1. Al2In2N3Sb [Pm], neutral antisite In on the Al sublattice (site 4 of 4), 32 atoms per supercell: r2SCAN average outward displacement of the defect's nearest neighbors 0.208 Å, maximum change in position of a host atom 0.221 Å
2. Cu3SbTe4 [Pmn21], (110) face, t_film = 11.1 Å: LDA (remark: doubtful: it includes the strain energy of another functional's geometry) surface energy per unit area 0.4 J m-2
3. Ir2Rh [P-3m1], (0001) surface, 13.2 Å film: PBEsol work function Φ 5.6 eV
4. MoVSe3Te [P3m1]: PBEsol+DMFT largest long-lived d-shell local moment in the paramagnetic state 0.658 μ_B, maximum instantaneous local moment of a d shell 1.903 μ_B
5. Ta4VMn5 [P4/mmm]: r2SCAN+rVV10 atomic volume 14 Å3/atom
6. BiScZrLa2Sb [Imm2]: HSE06 calculated band gap Eg 0.0 eV
7. Cu2MgSbS4 [I-42m]: r2SCAN+D3(BJ)+SOC near-Fermi-level density of states (DOS, window half-width ≈ 0.4 eV) 0.311 states/eV per atom
8. Sc3Ru2Ni [P4/mmm], (110) surface, 9.0 Å film: HSE06 (remark: doubtful: it includes the strain energy of another functional's geometry) surface energy per unit area 2.0 J m-2
9. MnIrCoGe [F-43m]: r2SCAN near-Fermi-level density of states (DOS, window half-width ≈ 0.4 eV) 0.254 states/eV per atom, spin polarization around the Fermi energy 80.25 %, largest local spin magnetic moment μ_spin 3.495 μ_B
10. Si2Se [Cmcm]: HSEsol calculated band gap Eg 0.4 eV
11. MoNb2Ge6 [C222], (001) face, t_film = 20.1 Å: HSE06 work function Φ 4.2 eV
12. ZnLi4N2 [R-3m], (11-20) face, t_film = 7.2 Å: HSE06 mean nearest-neighbor separation 1.916 Å, slab thickness between the outermost nuclei 5.511 Å, minimum distance between any two atoms 1.832 Å